DFT results

- NaBaSc(BO3)2 [R-3]: r2SCAN meta-GGA electron effective mass m* 2.30 m₀
- Sc2Hf2Rh3 [R-3m]: r2SCAN meta-GGA ħω_p 4.08 eV, rms electron group velocity at E_F 5.76 ×10⁵ m/s, electrical resistivity times electron MFP 17.9 ×10⁻¹⁶ Ω m², minimum plasma frequency 3.27 eV, largest intraband plasma frequency 4.43 eV, ρ × λ (best axis) 15.2 ×10⁻¹⁶ Ω m²